First-principles data

At the HSE06-D3(BJ)//r²SCAN+rVV10 level, the etch step (*O)2SiF2 + Cl2(g) → (*O)SiClF2 + *OCl (Cl2 breaking the Si-O back bond; once the site has reacted with 1 HF) on SiO$_{2}$ (amorphous, free surface OH: 1.4 nm⁻²) (site: Si, initial bonds: F 1.58 Å, F 1.58 Å, O 1.59 Å, O 1.60 Å, bond broken: 1.59 Å, cell area: 1.45 nm²) (remark: one patch of a glass that a learned potential made; one site of one small amorphous model; the surface is metastable, as it has a lower form) shows a computed thin-slab energy gap before the reaction step, taking surface states into account of 7.01 eV, a slab HOMO energy vs. vacuum before the reaction step of -9.08 eV, a slab LUMO energy vs. vacuum before the reaction step of -2.07 eV, a computed transition-state bandgap of the thin slab with surface states of 4.67 eV and a computed gap between the highest occupied and lowest unoccupied levels of the thin slab with adsorbed products, including surface states of 5.43 eV.

At the HSE06-D3(BJ)//r²SCAN+rVV10 level, the etch step (*Ge)(*Si)(*SiF)SiF + F2(g) → (*Ge)(*SiF)SiF2 + *SiF (F2 breaking the Si-Si back bond; Ge in place of one of the site's Si neighbours) on fluorine-passivated Si(100)-2×1 surface with one fluorine atom on each dimer atom (1.18 nm² supercell) (remark: its k-points omit Γ, so the gap may be too wide) shows a computed thin-slab energy gap before the reaction step, taking surface states into account of 1.88 eV, a slab HOMO energy vs. vacuum before the reaction step of -7.08 eV, a slab LUMO energy vs. vacuum before the reaction step of -5.20 eV, a computed HOMO–LUMO gap of the thin slab after the step (including surface states, any gaseous product removed) of 2.08 eV, a slab HOMO energy vs. vacuum after reaction, with any gas-phase product removed of -7.24 eV and a lowest unoccupied energy level of the slab relative to vacuum after the reaction step and removal of any gaseous product of -5.16 eV.

According to HSE06-D3(BJ)//r²SCAN+rVV10, the etch step (*N)2(*NH)Si(CF3) + HCl(g) → (*N)2(*NH)SiCl + CHF3(g) (HCl replacing CF3) on β-Si$_{3}$N$_{4}$(0001) with NH$_{2}$ and NH coverages of 6.0 and 6.0 nm⁻² (1.50 nm² supercell) has a computed thin-slab energy gap before the reaction step, taking surface states into account of 4.50 eV, a slab HOMO energy vs. vacuum before the reaction step of -5.23 eV, a slab LUMO energy vs. vacuum before the reaction step of -0.74 eV, a computed transition-state bandgap of the thin slab with surface states of 3.79 eV, a computed HOMO–LUMO gap of the thin slab after the step (including surface states, any gaseous product removed) of 4.36 eV and a slab HOMO energy vs. vacuum after reaction, with any gas-phase product removed of -5.13 eV.

According to r²SCAN+rVV10, the etch step (*NH)2(*O)Si(OH) + HF(g) → (*NH)2SiF(OH) + *OH (HF breaking the Si-O back bond, with a neighbouring group of the surface as the proton's relay) on amorphous Si$_{2}$N$_{2}$O surface bearing 1.7 NH$_{2}$ groups, 3.4 OH groups and 3.4 NH groups per square nanometer (site: Si, initial bonds: O 1.62 Å, O 1.66 Å, N 1.70 Å, N 1.73 Å, bond broken: 1.66 Å, cell area: 1.18 nm²) (remark: one patch of a glass that a learned potential made; one site of one small amorphous model; the saddle covers only a later part of the step; the surface is metastable, as it has a lower form) has a computed transition-state bandgap of the thin slab with surface states of 4.31 eV.

According to r²SCAN+rVV10, the etch step (*Ge)2(*GeH)GeH + F(g) → (*Ge)2(*GeH)Ge• + HF(g) (F• taking H) on hydrogen-passivated Ge(100)-2×1 surface with one hydrogen atom on each dimer atom (1.28 nm² supercell) (remark: its k-points omit Γ, so the gap may be too wide) has a computed thin-slab energy gap before the reaction step, taking surface states into account of 1.38 eV and a computed HOMO–LUMO gap of the thin slab after the step (including surface states, any gaseous product removed) of 0.77 eV.

At the HSE06-D3(BJ)//r²SCAN+rVV10 level, the etch step (*Si)Si(OH)3 + H2O(g) + H2O(g) → *SiH + H2O(g) + Si(OH)4(g) (H2O breaking the last Si-Si back bond, with a second H2O as the proton's relay; once the site has reacted with 2 H2O) on H-terminated Si$_{0.5}$Ge$_{0.5}$(100)-(2×1) with one H per dimer atom (site: Si, initial bonds (Å): O 1.63, O 1.64, O 1.65, Si 2.36, bond broken: 2.36 Å, cell area: 1.22 nm²) (remark: its k-points omit Γ, so the gap may be too wide; one random arrangement of the alloy) shows a computed thin-slab energy gap before the reaction step, taking surface states into account of 2.19 eV, a slab HOMO energy vs. vacuum before the reaction step of -5.43 eV and a slab LUMO energy vs. vacuum before the reaction step of -3.24 eV.

According to HSE06-D3(BJ)//r²SCAN+rVV10, the etch step *NH + HBr(g) → Br (on 1 Ga) + *NH-H (HBr splitting its H-Br bond; once the site has reacted with 1 HBr) on bare GaN(10-10) (0.99 nm² cell) has a computed thin-slab energy gap before the reaction step, taking surface states into account of 2.89 eV, a slab HOMO energy vs. vacuum before the reaction step of -6.81 eV, a slab LUMO energy vs. vacuum before the reaction step of -3.92 eV, a computed transition-state bandgap of the thin slab with surface states of 2.77 eV and a computed gap between the highest occupied and lowest unoccupied levels of the thin slab with adsorbed products, including surface states of 2.95 eV.

At the r²SCAN+rVV10 level, a neutral P atom on C's site in H-covered 4H-SiC(0001) (0.98 nm² cell) (remark: a state is metallic, and so sensitive to the k-mesh; its k-points omit Γ, so the gap may be too wide) shows a computed gap of the thin slab with its surface states (with P in the second atomic layer) of 0.00 eV, a computed gap of the thin slab with its surface states (with P in the fourth atomic layer) of 0.00 eV and a computed gap of the thin slab with its surface states (with P in the sixth atomic layer) of 0.00 eV.

At the r²SCAN+rVV10 level, the etch step *Al + *OH + HBr(g) → *Al-Br + H2O(g) (HBr turning OH into H2O) on AlN(10$\bar{1}$0) with coadsorbed OH (one on each surface Al) and H (one on each surface N) (0.93 nm² supercell) (remark: the saddle covers only a later part of the step; the surface is metastable, as it has a lower form) shows a computed transition-state bandgap of the thin slab with surface states of 5.06 eV.

According to r²SCAN+rVV10, the reaction AlMe3 → AlMe2* + Me* (dissociative adsorption) on bare monoclinic HfO2(-111) (1.31 nm² surface cell) has a computed E$_{LUMO}$ − E$_{HOMO}$ of the thin slab before the step (surface states counted) of 4.52 eV, a computed transition-state bandgap of the thin slab with surface states included of 3.95 eV and a computed gap between the highest occupied and lowest unoccupied levels of the thin slab bearing the adsorbed products (surface states included) of 3.32 eV.

At the r²SCAN+rVV10 level, the etch step COF2(g) → COF (on 1 Mg and 1 O) + F (on 2 Mg) (COF2 breaking its C-F bond) on unpassivated MgO(100) surface (1.41 nm² supercell) shows a computed thin-slab energy gap before the reaction step, taking surface states into account of 4.07 eV.

At the HSE06-D3(BJ)//r²SCAN+rVV10 level, the etch step *AlF + HCl(g) → *AlF-Cl + H (on 1 O) (HCl splitting its H-Cl bond) on a-Al$_{2}$O$_{3}$ (7.2 F/nm²) (at a site with one Al that starts bonded to F at 1.78, O at 1.80, O at 1.88, O at 1.88 and O at 1.88 Å, 1.11 nm² cell) (remark: a surface atom is also pulled from its site; one patch of a glass that a learned potential made; one site of one small amorphous model; the surface is metastable, as it has a lower form) shows a computed gap between the highest occupied and lowest unoccupied levels of the thin slab with adsorbed products, including surface states of 5.51 eV.